Simulation summary

Task: estimate the BLYP+U+SOC result for ZrNiF6 (#225) (-1.5% equibiaxial strain in (001)).
Answer: largest spin moment on one atom 1.858 μB and largest orbital moment on one atom, in size 0.165 μB

Q: What does PBEsol give for AlInB2Sb4 (#25)?
A: The density of states within about 0.4 eV of the Fermi level is 0.129 states/eV per atom, the shear modulus (Hill average) is 35.16 GPa, the Young's modulus (Hill average) is 89.74 GPa, the highest zone-centre vibration of the computed cell is 503.4 cm⁻¹, the Poisson's ratio (Hill average) is 0.276 and the Vickers hardness (empirical estimate) is 5.309 GPa.

Q: What does HSE06 give for Lu4PAsBiSb (#10)?
A: The bulk modulus is 74 GPa.

Task: estimate the HSEsol result for AlCuYCa (#216).
Answer: calculated band gap 0.00 eV

Q: What does HSE06+BSE give for MgLu2GeO6 (R3) (-2.4% biaxial strain in the (0001) plane)?
A: The refractive index at 589 nm with excitons is 2.033.

Task: estimate the HSE06 result for Pd3Ca2Si (#166).
Answer: lowest optical phonon at the zone centre (negative if imaginary) 78.17 cm⁻¹

Task: estimate the HSE06 result for CoAu2Ba2O2Se2 (#139) (in the unit cell of Ba2Ag2CoO2Se2).
Answer: largest spin moment on one atom 2.717 μB

Task: estimate the HSE06 result for AlIn2Ir3 (#123).
Answer: lowest optical phonon at the zone centre (negative if imaginary) 64.09 cm⁻¹

Q: What does HSE06 give for HgMgTeSe (#8)?
A: The density is 5.793 g/cm³, the mean distance to the nearest neighbour is 2.668 Å, the lattice constant a is 14.74 Å, the lattice constant b is 4.470 Å, the lattice constant c is 7.640 Å and the β of the conventional cell is 100.6 °.

Task: estimate the r2SCAN+D3(BJ) result for SrMgZnAl2 (I-4m2) (remark: doubtful: it includes the strain energy of another functional's geometry).
Answer: formation energy -0.17 eV/atom

Task: estimate the DD-r2SCANH result for Al2GaScN4 (#111) (under uniaxial strain of -4.5% in the [001] direction, other dimensions fixed).
Answer: calculated smallest direct gap 5.300 eV

Task: estimate the PET-MAD-S 1.6 (machine-learned potential) result for GaSb (#166) (under uniaxial strain of +2% in the [0001] direction, other dimensions fixed).
Answer: energy relative to the unstrained cell 3.472 meV/atom and uniaxial stress, positive in tension 1.890 GPa

Task: estimate the r²SCAN result for W3TiTa2 (#65).
Answer: volume 16.5 Å³/atom

Q: What does B3LYP give for AlInSe3 (#161) (in the unit cell of InAlS3)?
A: The calculated band gap is 2.60 eV.

Task: estimate the PBEsol result for AlGa4P4As (#44) (-0.8% equibiaxial strain in (010)).
Answer: volume 20.4 Å³/atom

Q: What does PET-OMAD-S (machine-learned potential) give for AlP (#136)?
A: The lowest optical phonon at the zone centre (negative if imaginary) is 48.73 cm⁻¹.

Task: estimate the PBEsol result for GaAl2PAs2 (I-4m2) (-2% uniaxial strain along [001]).
Answer: volume 21.8 Å³/atom

Q: What does HSE06 give for La6Ge2SeS3 (#5)?
A: The calculated band gap is 0.00 eV.

Q: What does PBEsol give for YSH (#187) (-1.6% equibiaxial strain in (11-20))?
A: The calculated smallest direct gap is 1.820 eV.

Q: What does r²SCAN give for Ir4BiSb3P4 (P1)?
A: The mean distance from Bi to its 4 nearest neighbours is 2.701 Å.

Task: estimate the HISS+SOC result for AgIrCaBaN (#74) (+0.5% equibiaxial strain in (001)).
Answer: volume 22.7 Å³/atom

Task: estimate the r²SCAN result for Na2YBiO4 (P2/m) (at 5 GPa).
Answer: longest distance from Bi to its first shell of neighbours 2.373 Å and change in volume -5.435 %

Task: estimate the LDA result for CsHTe (#11) (remark: doubtful: it includes the strain energy of another functional's geometry).
Answer: formation energy -0.55 eV/atom

Q: What does HSE06 give for CsNO3 (#59) ((100) plane strained biaxially by +2%, remaining dimensions unchanged)?
A: The calculated band gap is 5.22 eV.